At the PBEsol level, the band of the C-C stretch of CH bonded to two C and Hf (the lower in wavenumber of 2 such; 2 modes per cell) at the reacting site after the step O-H* + HfCp2Cl2 → O-Hf(C5H5)2Cl* + HCl on α-cristobalite SiO2(101) with a single-silanol density of 4.9 nm⁻² (A_cell = 1.6 nm²) (remark: such values missed their lab check in r2SCAN+rVV10; the product may have lower forms) shows a harmonic vibrational frequency (intensity-weighted average) of 1139 cm^-1.

According to HSE06 at r2SCAN's lattice, the Y–N complex (YHf–NO) in HfO2 (Pca21) (charge +2, at a 3-fold site of O, C1 symmetry, local vibrational mode: the only one) (remark: its lab check passed, but had no case like this) has a harmonic wavenumber ν̃ of 998 cm^-1.

According to r2SCAN+rVV10, the band of the Si-O stretch of OH bonded to Si (mixed with the bend of OH bonded to Si; motion of the slab's own bonds; one mode per cell) at the reacting site after the step H2O(g) → OH* + H* (at two bonded surface atoms (bare Si and bare Si)) on (110)-oriented silicon with hydrogen surface termination outside the reaction site (A_cell = 1.3 nm²) (remark: the product may have lower forms) has a band position (harmonic approximation) of 807 cm^-1.